DFT results

Compound	Symmetry	Functional	Formation energy [eV per atom]
LiLuMg18Se16S4	P3m1	DFT-r2SCAN	-1.5
tetragonal K2Te (dipotassium telluride)	P42/mnm, No. 136	DFT-r2SCAN	-1.1
hexagonal CaYOs4	P63mc, No. 186	DFT-PBEsol	-0.1
B4CN2	P42/mmc	DFT-PBEsol	-0.5
orthorhombic Ti3FeRu2P3	Amm2, No. 38	r²SCAN+rVV10	-1.1
HgCdAs4	Pc	r²SCAN+rVV10	0.0
MgGa2GeSb4	I-4	DFT-r2SCAN	-0.2
trigonal Hg3Mo8Se16	P-3m1, No. 164	r²SCAN+rVV10	-0.6
PbFCl-type CaBrF	P4/nmm	r²SCAN+rVV10	-3.3
Rb5CuAs2	P63/mmc	r²SCAN+rVV10	-0.4
tetragonal Cu2BeGeSe4	I-42m, No. 121	DFT-r2SCAN	-0.4
Ti3GeC2	P63/mmc	DFT-r2SCAN	-1.0